Simulation summary

r²SCAN+rVV10 predicts that SnIn2PbCl6 (space group R3, no. 146) has a 5s orbital population per Sn atom (occupied states) of 1.9, a DOS-weighted average of E − E_VBM over occupied Sn 5s states of -4.69 eV, a 5p orbital population per Sn atom (occupied states) of 1.4, a 3p orbital population per Cl atom (occupied states) of 5.4 and a DOS-weighted average of E − E_VBM over occupied Cl 3p states of -2.62 eV.